rhombohedral Ba2TlCsBr6 [R3, rhombohedral] by r2SCAN (remark: without LO-TO splitting) => top zone-centre optical mode 135 cm-1
rhombohedral B3GaAlSb5 [R3m, rhombohedral] by PET-OMAD-S (machine-learned potential) (remark: without LO-TO splitting) => top zone-centre optical mode 567 cm-1
orthorhombic germanium disulphide [Fdd2, orthorhombic], uniaxially strained by +1.6% along [010], zero transverse strain by PET-OMAD-S (machine-learned potential) (remark: without LO-TO splitting) => top zone-centre optical mode 422 cm-1
CsO4Br [F-43m], on the lattice of CsO4Cl by PBEsol (remark: doubtful: two programs disagree under PBEsol; without LO-TO splitting) => top zone-centre optical mode 856 cm-1
K2AcSbSe4 [P2/m], on the lattice of K2AcSbTe4 by PBEsol (remark: without LO-TO splitting) => top zone-centre optical mode 139 cm-1
AuAt [F-43m] by PBEsol (remark: without LO-TO splitting) => top zone-centre optical mode 68 cm-1
hexagonal germanium carbide [P-6m2, hexagonal], -3% isotropic strain within the (0001) plane by PBEsol (remark: without LO-TO splitting) => top zone-centre optical mode 967 cm-1
trigonal ordered LiNbSe1.5S0.5 [P3m1, trigonal] by PBEsol (remark: without LO-TO splitting) => top zone-centre optical mode 419 cm-1